DFT-PBEsol run on fluorite-type CoSi2 (space group Fm-3m, cubic), -1% uniaxial strain parallel to [111] finished: lowest zone-center optical phonon frequency (negative if imaginary) = 342.0 cm^-1
PBE+U run on V3Cu3AlO8 (space group C2/m, monoclinic) finished: magnetic moment = 0.08 μB per atom
DFT-PBEsol run on In2Ga2SbBi3 (space group Pm, monoclinic) (remark: doubtful) finished: average DOS within approximately ±0.2 eV of the Fermi level = 0.279 states/eV per atom
DFT-PBEsol run on Hf5CN4 (space group R-3m, rhombohedral), +1% (0001) biaxial strain finished: out-of-plane strain normal to (0001) = -0.767 %
PET-MAD-S 1.6 (machine-learned potential) run on K4PCl (space group P-6m2) finished: polycrystalline shear modulus in the Voigt-Reuss-Hill approximation = 6.90 GPa, Young's modulus (Voigt–Reuss–Hill average) = 18.04 GPa, single-crystal elastic constant C11 = 33.34 GPa, single-crystal elastic constant C12 = 25.99 GPa, single-crystal elastic constant C13 = 3.23 GPa, single-crystal elastic constant C33 = 21.68 GPa
MACE-MPA-0 (machine-learned potential) run on Fe6ZnSi (space group P2/m, monoclinic) finished: mean atomic volume = 11.9 Å^3/atom
PET-MAD-S 1.6 (machine-learned potential) run on SnSi4C5 (space group P3m1, trigonal) finished: ΔE_f = 0.00 eV atom⁻¹
PBE+D3 run on alpha-SnO (space group P4/nmm, tetragonal) (remark: without LO-TO splitting) finished: highest-frequency Γ mode without LO–TO splitting = 479 cm^-1
DFT (LDA) run on InGa2AlO6 (space group R3, rhombohedral) (remark: doubtful) finished: m_h* (harmonic average over directions) = 1.611 m0
GW (G₀W₀@PBE) run on SnGeSi2O8 (space group C2, monoclinic), +1.6% uniaxial strain parallel to [100] finished: calculated lowest direct bandgap = 6.285 eV
DFT-PBE run on W7Co (space group Cmmm, orthorhombic) finished: magnetic moment = 0.22 μB per atom
DFT-PBE run on cinnabar-type CdTe (remark: doubtful: the gap is so narrow that the bands may be crossed or inverted) finished: calculated lowest direct bandgap = 0.088 eV [experiment: CdTe (zinc blende, F-43m): band gap 1.5 eV]